Calculated properties

GAM gives orthorhombic LaPS [Pnma] (remark: doubtful: it includes the strain energy of another functional's geometry) a ΔE_f of -1.3 eV atom⁻¹.

LDA predicts that monoclinic Ti-Nb-Pd compound Ti2NbPd8 [C2/m] (remark: doubtful: it includes the strain energy of another functional's geometry) has a ΔE_f of -0.5 eV atom⁻¹.